First-principles data

DFT (r2SCAN) run on orthorhombic Ti2Pt2GeSi (space group Pmn21), [010] axis strained uniaxially by -0.5% finished: atomic volume = 15.2 Å³ per atom
EAM (force field) run on tetragonal Fe3PtNi4 (space group P4/mmm) finished: atomic volume = 11.3 Å³ per atom